DFT results

formula  symmetry  functional  result
Eu2Co(SO4)2(TeO3)2  P-1  r2SCAN meta-GGA  shortest S–O distance 1.46 Å; shortest Te–O distance 1.86 Å; shortest Co–O distance 1.91 Å; shortest Eu–O distance 2.43 Å
Hf4NbC4  I4/m, No. 87  r2SCAN meta-GGA  shortest Hf–C distance 2.20 Å; shortest Nb–C distance 2.25 Å
Cu2InAlSe4  I-4  r2SCAN meta-GGA  shortest Al–Se distance 2.41 Å; shortest Cu–Se distance 2.42 Å; shortest In–Se distance 2.61 Å
roubaultite (Cu2U3O8(CO3)2(OH)2·4H2O)  -  r2SCAN+rVV10  shortest H–O distance 0.97 Å; shortest C–O distance 1.27 Å; shortest U–O distance 1.80 Å; shortest Cu–O distance 1.93 Å